1. W<sub>2</sub>Ti<sub>3</sub>Si<sub>3</sub> (P6<sub>3</sub>/mcm): r2SCAN bulk modulus B 197 GPa
2. ZnBe3Se4 (Pmn21), (110) surface: r²SCAN+rVV10 surface formation energy 0.60 J/m2